Computed values

Zr6CN2 [P4_2/mnm, tetragonal] / DFT-r2SCAN / total magnetic moment per atom 0.0 μB/atom
Cu3SI2 [Imm2] / DFT-r2SCAN / total magnetic moment per atom 0.0 μB/atom
CaTi5O11 [Pnma, orthorhombic] / DFT-r2SCAN / total magnetic moment per atom 0.0 μB/atom
CaZrMn4Si4 [P4/mmm, tetragonal] / DFT-r2SCAN / total magnetic moment per atom 0.0 μB/atom
CaCd3O4 [Cmmm, orthorhombic] / r²SCANh / total magnetic moment per atom 0.0 μB/atom
ordered Mg0.5Cd0.5 [Pm-3m, cubic] / r²SCAN+rVV10 / total magnetic moment per atom 0.0 μB/atom
PtVO4 [I41md] / r²SCAN+U / total magnetic moment per atom 0.0 μB/atom
Sr3CaTi4O12 [C2, monoclinic] / DFT-r2SCAN / total magnetic moment per atom 0.0 μB/atom
Cs2MgS2 [Ibam, orthorhombic] / DFT-HSE06 / total magnetic moment per atom 0.0 μB/atom
alpha′-NaV2O5 / r²SCAN+U / total magnetic moment per atom 0.0 μB/atom
Zr3AsTe3 [P2_1/m, monoclinic] / r²SCAN+rVV10 / total magnetic moment per atom 0.0 μB/atom
Fe5Al4 [I4/mmm] / DFT-r2SCAN / total magnetic moment per atom 1.4 μB/atom
tetragonal spinel LiZnNbO4 [P4_322, tetragonal] / r²SCANh / total magnetic moment per atom 0.0 μB/atom
Zr2Cd3 [I4/mmm, tetragonal] / DFT-r2SCAN (remark: the magnetic order is undecided) / total magnetic moment per atom 0.3 μB/atom
Cr5Se8 [C2/m] / DFT-r2SCAN / total magnetic moment per atom 1.1 μB/atom
La10MgTi7O30 [P3] / DFT-HSE06 / total magnetic moment per atom 0.0 μB/atom
Ti2VO4 [C2/c, monoclinic] / r²SCAN+U / total magnetic moment per atom 0.0 μB/atom
TiGe2O6 [P4_2/mnm, tetragonal] / r²SCAN+U+rVV10 / total magnetic moment per atom 0.0 μB/atom
Rb2LiTbCl6 [Fm-3m, cubic] / DFT-r2SCAN (remark: 4f moments left out) / total magnetic moment per atom 0.0 μB/atom
Dy2NiReO6 [P2_1/c, monoclinic] / r²SCAN+U (remark: 4f moments left out) / total magnetic moment per atom 0.1 μB/atom
AgIn3Sb2Se2 [P-4m2] / r²SCAN+rVV10 / total magnetic moment per atom 0.0 μB/atom
B20 RuGe [P2_13, cubic] / r²SCAN+rVV10 / total magnetic moment per atom 0.0 μB/atom
SrIr3Ga2 [P6/mmm, hexagonal] / DFT-r2SCAN / total magnetic moment per atom 0.0 μB/atom
Th3Ni3Sn4 [I-43d] / DFT-r2SCAN / total magnetic moment per atom 0.0 μB/atom
Sc7Si2Te2 [Imm2, orthorhombic] / r²SCAN+rVV10 (remark: the magnetic order is undecided) / total magnetic moment per atom 0.0 μB/atom
2H-InSe [P6_3/mmc, hexagonal] / HSE06+D3 / total magnetic moment per atom 0.0 μB/atom
beta-Rh2As / DFT-PBEsol / total magnetic moment per atom 0.0 μB/atom
Cd2GeS4 [I-42m, tetragonal] / DFT-r2SCAN / total magnetic moment per atom 0.0 μB/atom
Y4MgIr [F-43m, cubic] / DFT-r2SCAN / total magnetic moment per atom 0.0 μB/atom
BaCaMgAs2 [Cmc2_1, orthorhombic] / r²SCAN+rVV10 / total magnetic moment per atom 0.0 μB/atom
Li2ZnGeO4 [Pc, monoclinic] / r²SCANh / total magnetic moment per atom 0.0 μB/atom
CuZnAuSiTe4 [I-4, tetragonal] / HSE06+D3 / total magnetic moment per atom 0.0 μB/atom